{"compound": "Na4GaRh3S8", "space_group": "R-3m, No. 166", "method": "DFT (r2SCAN)", "mean electron mass [electron masses]": 0.51}
{"compound": "KFe(CO)3(CN)3", "space_group": "R-3, No. 148", "method": "r²SCAN+rVV10", "mean electron mass [electron masses]": 28.00}
{"compound": "K2Nb3Cl9", "space_group": "C2/m, No. 12", "method": "r²SCAN+rVV10", "mean electron mass [electron masses]": 20.00}
{"compound": "lead zirconate titanate 50/50 (Pb2ZrTiO6)", "space_group": "P4mm, No. 99", "method": "DFT (r2SCAN)", "mean electron mass [electron masses]": 1.10}
{"compound": "RbTl2InBr4", "space_group": "P2/m, No. 10", "method": "r²SCAN+rVV10", "mean electron mass [electron masses]": 0.37}
{"compound": "Li11Nb12O36", "space_group": "P1, No. 1", "method": "DFT (r2SCAN)", "mean electron mass [electron masses]": 4.40}
{"compound": "C2H10Br2N4OS2", "space_group": "P2/c", "method": "r²SCAN+rVV10", "mean electron mass [electron masses]": 3.10}
{"compound": "indium thioiodide (InSI)", "space_group": "P21/c, No. 14", "method": "r²SCAN+rVV10", "mean electron mass [electron masses]": 0.31}